Compound & Symmetry & System & Method & Remark & Isotropic component of the ⁹¹Zr hyperfine tensor [MHz] \\
\hline
monoclinic ZrO2 & P21/c & Ta on Zr's site, charge 0, spin 1/2, about C1 symmetry, nucleus: Zr with 7 O at 2.05 to 2.28 Å, 3.44 Å from the atom with the most spin & hybrid DFT (HSE06) & hardly checked against measurements for such a metal; the isotropic part is numerically unsure by about 3 MHz; the isotropic part lacks core polarization & -13.0 \\
ordered Hf₀.₅Zr₀.₅O₂ & #7 & Si replacing Hf adjacent to Mg replacing Hf, polar orthorhombic phase, Hf and Zr in alternate (001) planes, charge -1, spin 1/2, about C1 symmetry, nucleus: Zr with 7 O at 2.10 to 2.22 Å, 2.15 Å from the atom with the most spin & PBEsol on HSE06 geometries & this charge is never the stable one; the isotropic part is numerically unsure by about 3 MHz; the isotropic part lacks core polarization & 7.26 \\